Calculated properties

| crystal | symmetry | system | theory | remark | full width at half maximum of the emission band at 0 K for hole capture at charge -2 [eV] |
|---|---|---|---|---|---|
| 4H-SiC | No. 186 | Mg_Si-Si_C complex, on the quasi-cubic site of C and the quasi-cubic site of Si, net spin 1 μB at charge -1 and 0 μB at charge -2 | hybrid DFT (HSE06) | the pair isn't bound at some charges; such values missed their lab check | 0.36 |